Formula & System & Method & Remark & Ligand uptake energy (negative = exothermic) [eV] \\
\hline
fluorinated monoclinic HfO2(-111), with 18.3 F per nm² & reaction Hf(tfac)2* + F* + Htfac(g) → Hf(tfac)3* + HF(g) (tfac = trifluoroacetylacetonate) at a top Hf atom (originally bonded to 6 F; already out on the surface, 6.3 Å from its lattice site), in a rebuilt form of the surface, 1.31 nm² cell & r2SCAN+rVV10 & not checked against measurements; a state may be metastable; crowded by its periodic images; the surface has many rebuilt forms, and lower ones may exist; the surface is metastable, as it has a lower form & 0.55 \\
HfF$_{4}$ (100) surface & reaction Hf(dmae)2* + F* + Hdmae(g) → Hf(dmae)3* + HF(g) (dmae = 2-dimethylaminoethoxide) at a top Hf atom (originally bonded to 6 F), surface unit cell of 1.52 nm² & rev-vdW-DF2//r2SCAN+rVV10 & not checked against measurements; a state may be metastable & 0.31 \\
α-AlF3(01-12) with one added AlF3 unit & reaction Al* + DME(g) → Al(DME)* (DME = 1,2-dimethoxyethane) at the added Al atom (originally bonded to 5 F), 1.92 nm² cell & ωB97M-V//r2SCAN+rVV10 & not checked against measurements; a state may be metastable & -2.14 \\
GaF$_{3}$ (amorphous) & reaction Ga(Me2amd)* + F* + H(Me2amd)(g) → Ga(Me2amd)2* + HF(g) (Me2amd = N,N'-dimethylacetamidinate) at a top Ga atom (originally bonded to 5 F), surface unit cell of 1.39 nm² & ωB97M-V//r2SCAN+rVV10 & not checked against measurements; one site of one small amorphous model & -0.43 \\